Calculated properties

formula, system, method, remark, "change in Griffith work of interfacial separation per solute atom (Rice-Wang, negative if embrittling), solute at the energetically preferred site on either fracture surface [eV]"
Sn at the Σ13 symmetric tilt grain boundary of bcc Mo with boundary plane (510) and tilt axis [001], solute coverage of one atom per 0.76 nm², RPBE, only its sign in r2SCAN was checked against measurements, -1.64